First-principles data

crystal & symmetry & system & functional & calculated band gap E_g [eV] & measured \\
\hline
rhombohedral CoMn2NiSb2 & R3m & at p = 6 GPa & DFT-PBE & 0.00 & - \\
orthorhombic Ge3Si2Sn & C222 & - & HSE06@PBE & 0.79 & - \\
YSc3Al2N6 & Pmm2 & - & DFT-PBE & 0.53 & - \\
beta-magnesium hydride & Pa-3 & - & DFT (LDA) & 2.26 & - \\
hexagonal tungsten disulfide & P63/mmc & - & GW (G₀W₀@PBE) & 1.37 & band gap = 1.4 eV (indirect, bulk) \\
Ti4MoN5 & R-3m & - & DFT-PBE & 0.00 & - \\
cubic aluminum antimonide & F-43m & biaxially strained by -1.2% in the (001) plane & HSE06@PBE & 1.68 & unstrained AlSb (F-43m): band gap = 1.65 eV (indirect) \\
rhombohedral ordered In0.5Ga0.5AlSe3 & R3 & - & BLYP & 0.00 & - \\